Computed values

N diffusion along the Σ13 (31-40)[0001] symmetric tilt grain boundary in hcp Ru by r2SCAN (remark: this method missed its lab check) -> migration barrier of the interstitial N (along [0001]) 0.54 eV, migration barrier of the interstitial N (along [5-720]) 1.75 eV
N diffusion along the coincidence interface of Cu(111) with N-terminated wurtzite AlN(000-1), surface cell ratio 13:9, misorientation 13.9°, ε1 = -2.2% and ε2 = -2.2% in AlN by PBEsol (remark: the same calculation in r2SCAN missed its lab check; an idealized interface; the cell's two interfaces act on each other across the thin layer) -> migration barrier of the interstitial N (along [-101]) 0.60 eV, migration barrier of the interstitial N (along [1-21]) 0.60 eV